Calculated properties

an adatom of Co on free-standing monolayer 1T-SnS2 by HSE06 (remark: such sites, shapes and spins missed their lab check) → z(Co) − z(outer atomic plane), charge state q = +1 0.44 Å, Bader charge of the Co atom in charge state +1 0.68 e, total magnetic moment (spin only) in charge state 0 3 Bohr magnetons, d_min(Co–S) in charge state 0 2.30 Å, z(Co) − z(outer atomic plane), charge state q = 0 0.39 Å, Bader charge of the Co atom in charge state 0 0.76 e